insertion reaction ReCl₅ + SiF₂ → Re(SiClF₂)Cl₄ in the gas phase / ωB97X-D3(BJ) / rhenium–chlorine distance across the broken bond in the product: 3.67 Å / MBO of the broken Re–Cl bond in the product: 0.04 / length of the new rhenium–silicon bond in the reaction product: 2.42 Å / MBO(Re–Si) for the new bond in the product: 1.00 / length of the new silicon–chlorine bond in the reaction product: 2.01 Å / MBO(Si–Cl) for the new bond in the product: 1.25